We ran hybrid DFT (HSE06) on H_{i}–v_{Se} in ZnSe (zinc(II) selenide) (remark: shallow levels aren't counted) and found that its maximum stable defect charge q is 1 e and its lowest stable q is -1 e.
We ran hybrid DFT (HSE06) on the point defect Se_{Mo} in hexagonal W2MoSe6 (P-6m2, No. 187) and found that its (+/0) CTL above the VBM is 0.17 eV, its (+/0) CTL below the CBM is 1.36 eV, its (0/-) CTL above the VBM is 0.72 eV, its (0/-) CTL below the CBM is 0.81 eV, its (-/2-) CTL above the VBM is 1.49 eV and its (-/2-) CTL below the CBM is 0.04 eV.
When the point defect As_{Se} in orthorhombic Ag2PSe3 (silver hexaselenohypodiphosphate) (P212121, No. 19) (4a site (0.21, 0.88, 0.74), most favorable growth conditions for the defect) is calculated with r²SCAN with HSE06 band edges, the formation energy E_f of the defect with charge -1 for a Fermi level at the top of the valence band is 1.50 eV.
When the point defect Hf_{In} in orthorhombic CuInHfS4 (Imma, No. 74) (optimal growth conditions for forming the defect) is calculated with r²SCAN with HSE06 band edges (remark: further charges may be stable), the defect formation energy E^f for a mid-gap Fermi level is -0.63 eV.